Task: estimate the r2SCAN+SOC result for the yttrium bismuth sulfide Y3Bi2S (P-3m1).
Answer: N(E) within ~0.2 eV of EF 0.325 states/eV per atom

Task: estimate the r2SCAN result for the lanthanum ruthenium iron silicide LaRuFeSi2 (I-4m2).
Answer: N(E) within ~0.2 eV of EF 0.507 states/eV per atom

Q: What does r2SCAN give for the (110) surface plane of VNi intermetallic (P4/mmm) (5.3 Å thick film)?
A: The N(E) within ~0.2 eV of EF is 1.040 states/eV per atom.

Q: What does HSE06 give for CaHgSn intermetallic (P63mc)?
A: The N(E) within ~0.2 eV of EF is 0.097 states/eV per atom.

Q: What does PBEsol give for the cobalt copper oxide CoCuO3 (R-3)?
A: The N(E) within ~0.2 eV of EF is 0.872 states/eV per atom, the GH is 59.54 GPa, the Young's modulus E in the Hill approximation is 163.9 GPa, the elastic tensor component C11 is 358.9 GPa, the elastic tensor component C12 is 187.9 GPa and the elastic tensor component C13 is 161.3 GPa.

Q: What does HSE06 give for the (110) surface plane of PdAg4Zn5 intermetallic (P4/mmm) (8.8 Å thick film)?
A: The N(E) within ~0.2 eV of EF is 0.277 states/eV per atom.

Q: What does mBEEF give for the (110) surface plane of Sr2InSn intermetallic (Fm-3m) (11.3 Å thick film) (remark: doubtful)?
A: The N(E) within ~0.2 eV of EF is 0.619 states/eV per atom.

Task: estimate the LDA result for the (010) surface plane of lanthanum cobalt carbide LaCoC (P21/c) (9.3 Å thick film).
Answer: N(E) within ~0.2 eV of EF 0.519 states/eV per atom

Q: What does HSE06 give for Pd2Au2Cu intermetallic (C2/m)?
A: The N(E) within ~0.2 eV of EF is 0.224 states/eV per atom.

Task: estimate the HSE06 result for the (100) surface of BaRhGe3 (I4mm) (11.3 Å film).
Answer: N(E) within ~0.2 eV of EF 0.383 states/eV per atom

Task: estimate the r2SCAN result for the yttrium scandium sulfide YSc2S3 (P-3m1).
Answer: N(E) within ~0.2 eV of EF 0.473 states/eV per atom

Q: What does r2SCAN+rVV10 give for the (001) surface plane of barium nickel oxide Ba2NiO4 (I4/mmm) (19.3 Å thick film)?
A: The N(E) within ~0.2 eV of EF is 0.885 states/eV per atom.